First-principles data

Compound & System & Method & Remark & Result \\
\hline
Tb-doped polar orthorhombic Hf0.5Zr0.5O2 (Pca2₁) with Tb on 6.25% of cation sites and charge-compensating vacancies on 1.56% of O sites & stress-free, one quasi-random Hf15Zr15Tb2O63 cell & HSE06 & - & average low-frequency dielectric constant at constant strain 22.9; long-axis (a) static dielectric constant, strain-clamped 19.7; constant-strain static dielectric constant, b-axis component 24.1; ε_c at fixed strain (static, polar axis) 24.8 \\
Ruddlesden-Popper Sr5Ti4O13 supercell (2 f.u.) in which Sn replaces 1 of the Ti atoms & stress-free, space group C2, the ideal Ruddlesden-Popper cell's axes a ≤ b, single domain at 0 K and fixed strain & r²SCAN+rVV10 with PBEsol's Born charges and ε∞ & this method missed its lab check; a very soft mode makes the permittivity uncertain along one axis; functionals disagree on whether it's polar & mean zero-frequency dielectric permittivity ε(0) 202; a-axis static dielectric constant 277; static dielectric tensor component ε_bb 279; c-axis static κ 48.8 \\
periodic (001) heterostructure of alternating SrTiO3 and SrHfO3 perovskite layers & 2 and 2 cation planes in turn, stress-free, space group Pmc21, pseudocubic axes a ≤ b, single domain at 0 K and fixed strain & LDA & the same calculation in r2SCAN+rVV10 missed its lab check; the cell is polar, so this may be a frozen ferroelectric's response; omits the quantum motion that keeps real SrTiO3 non-polar & mean zero-frequency dielectric permittivity ε(0) 40.0; total (electronic + ionic) out-of-plane dielectric constant 45.9; a-axis static dielectric constant 37.1; static dielectric tensor component ε_bb 37.1; c-axis static κ 45.9 \\
polar o-HfO2 (Pca21) with 12.5% La on the cation sublattice, 3.12% compensating vacancies on the O sublattice and sequential dopant filling of neighboring cation planes normal to the a axis & stress-free, Hf28La4O62 cell & r²SCAN+rVV10 & - & average low-frequency dielectric constant at constant strain 23.5; long-axis (a) static dielectric constant, strain-clamped 20.4; constant-strain static dielectric constant, b-axis component 25.1; ε_c at fixed strain (static, polar axis) 25.0 \\